DFT results

GaF₃ (0001)/HfS₂ (0001) heterojunction by r2SCAN+rVV10 with HSE06 band edges => valence offset (film less substrate) -6.61 eV, conduction offset (film less substrate) -0.70 eV
Cc Cu2GeS3(010) on F-43m InP(110) by r2SCAN+rVV10 with HSE06 band edges => valence offset (film less substrate) 0.62 eV, conduction offset (film less substrate) 0.47 eV
Pnma LaYO3(100) on F-43m VFeSb(110) by r2SCAN+rVV10 with HSE06 band edges => valence offset (film less substrate) -3.19 eV, conduction offset (film less substrate) 1.72 eV
La₂Zr₂O₇ (110)/CaF₂ (110) heterojunction by r2SCAN+rVV10 with HSE06 band edges => valence offset (film less substrate) 2.39 eV, conduction offset (film less substrate) -1.55 eV
hexagonal Si₃N₄ (0001)/CaF₂ (111) heterojunction by r2SCAN+rVV10 with HSE06 band edges => valence offset (film less substrate) 4.98 eV, conduction offset (film less substrate) 1.28 eV
Pbca HfO2(010) on I41/a CaWO4(001) by r2SCAN+rVV10 with HSE06 band edges => valence offset (film less substrate) 0.63 eV, conduction offset (film less substrate) 1.06 eV
cubic CdSe (110)/AlInAs₂ (100) [zincblende (110)] heterojunction, coincidence cell 3 by r2SCAN+rVV10 (remark: this method missed its lab check) => valence offset (film less substrate) -0.67 eV, conduction offset (film less substrate) -0.88 eV
Ca₂ZnN₂ (001)/Cs₂O (0001) heterojunction by r2SCAN+rVV10 with HSE06 band edges => valence offset (film less substrate) 0.02 eV, conduction offset (film less substrate) -0.65 eV
RbDyO₂ (0001)/SiC₂N₄ (110) heterojunction by r2SCAN+rVV10 with HSE06 band edges (remark: 4f levels left out) => valence offset (film less substrate) 1.65 eV, conduction offset (film less substrate) 1.13 eV
KrF₂ (101)/Ca₃Ti₂O₇ (100) heterojunction by r2SCAN+rVV10 with HSE06 band edges => valence offset (film less substrate) -1.66 eV, conduction offset (film less substrate) -1.05 eV
NiSi₃P₄ (102)/ZrS₃ (001) heterojunction by r2SCAN+rVV10 with HSE06 band edges => valence offset (film less substrate) 1.19 eV, conduction offset (film less substrate) 0.13 eV
cubic ZnS (110)/Ca₂Ga₂O₅ (010) heterojunction by r2SCAN+rVV10 with HSE06 band edges => valence offset (film less substrate) 1.18 eV, conduction offset (film less substrate) 0.58 eV
I4/mmm Sr3Ti2O7(001) on I-42d MgGeP2(001) by r2SCAN+rVV10 with HSE06 band edges => valence offset (film less substrate) -3.06 eV, conduction offset (film less substrate) -1.70 eV
Fd-3m Ge(110) on I-42d AgInS2(110) by r2SCAN+rVV10 with dielectric-dependent hybrid r2SCAN band edges (remark: not checked against measurements) => valence offset (film less substrate) 1.48 eV, conduction offset (film less substrate) 0.34 eV
C2/c Lu2SiO5(11-1) on Pnma Ca2Si(001) by r2SCAN+rVV10 with HSE06 band edges => valence offset (film less substrate) -4.88 eV, conduction offset (film less substrate) 0.96 eV
P-4m2 InGaSb2(100) [zincblende (110)] on P-4m2 HgCdTe2(100) [zincblende (110)], fit 3 by DFT-HSE06 (remark: not checked against measurements) => valence offset (film less substrate) 0.56 eV, conduction offset (film less substrate) 0.21 eV
I-42d CuGaTe2(103) on I-42d CuInTe2(103), fit 2 by r2SCAN+rVV10 with dielectric-dependent hybrid r2SCAN band edges (remark: not checked against measurements) => valence offset (film less substrate) 0.06 eV, conduction offset (film less substrate) 0.42 eV
MgSiAs₂ (001)/ZnSnAs₂ (100) heterojunction by DFT-HSE06 (remark: not checked against measurements) => valence offset (film less substrate) -0.41 eV, conduction offset (film less substrate) 0.68 eV
P213 FeSi(110) on C2/m SrBi2O4(100) by r2SCAN+rVV10 with HSE06 band edges => valence offset (film less substrate) 2.48 eV, conduction offset (film less substrate) 0.40 eV
I-42d AgAlSe2(110) on I-42d AgInS2(110), fit 2 by DFT-HSE06 (remark: not checked against measurements) => valence offset (film less substrate) 0.01 eV, conduction offset (film less substrate) 0.87 eV
tetragonal PbTiO₃ (100)/AgI (110) heterojunction by r2SCAN+rVV10 with HSE06 band edges => valence offset (film less substrate) -1.02 eV, conduction offset (film less substrate) -0.44 eV
Fddd Ag2SO4(001) on Pnma Tl2BeF4(100) by r2SCAN+rVV10 with HSE06 band edges => valence offset (film less substrate) 0.83 eV, conduction offset (film less substrate) -1.08 eV
SrGd₂O₄ (001)/Sr₃SiO₅ (110) heterojunction by r2SCAN+rVV10 with HSE06 band edges (remark: 4f levels left out) => valence offset (film less substrate) -0.47 eV, conduction offset (film less substrate) -0.99 eV
In₄Te₃ (010)/AlSb (110) heterojunction by r2SCAN+rVV10 with HSE06 band edges => valence offset (film less substrate) 0.43 eV, conduction offset (film less substrate) -0.66 eV
Ca₂SnO₄ (010)/Bi₂O₂Se (112) heterojunction by r2SCAN+rVV10 with HSE06 band edges => valence offset (film less substrate) -2.66 eV
SiSe₂ (110)/NdOCl (001) heterojunction by r2SCAN+rVV10 with HSE06 band edges (remark: 4f levels left out) => valence offset (film less substrate) 1.00 eV, conduction offset (film less substrate) -2.28 eV
ZrSe₃ (001)/monoclinic Al₂O₃ (100) heterojunction by r2SCAN+rVV10 with HSE06 band edges => valence offset (film less substrate) 1.95 eV, conduction offset (film less substrate) -3.74 eV
PbZrO₃ (001)/LaOF (100) heterojunction by r2SCAN+rVV10 with HSE06 band edges => valence offset (film less substrate) 1.20 eV, conduction offset (film less substrate) -1.66 eV
SrTiO₃ (100)/Si (100) heterojunction by r2SCAN+rVV10 with HSE06 band edges (remark: this method missed its lab check) => valence offset (film less substrate) -2.77 eV, conduction offset (film less substrate) -0.55 eV; vs experimental value: the interface of Si with SrTiO3: conduction band offset = 0 eV (in size, photoemission); the interface of SrTiO3 with Si: valence band offset = 2.1 eV (Si's edge is the higher)
GdScO₃ (100)/Cu₃NbS₄ (110) heterojunction by r2SCAN+rVV10 with HSE06 band edges (remark: 4f levels left out) => valence offset (film less substrate) -1.39 eV, conduction offset (film less substrate) 2.31 eV
P63mc GaN(10-10) on P63/mmc GaS(0001) by r2SCAN+rVV10 with HSE06 band edges => valence offset (film less substrate) -0.29 eV, conduction offset (film less substrate) 0.63 eV
cubic CdS (111)B/AlAs (111)A heterojunction, coincidence cell 3 by r2SCAN+rVV10 (remark: not checked against measurements) => valence offset (film less substrate) -0.68 eV, conduction offset (film less substrate) -0.84 eV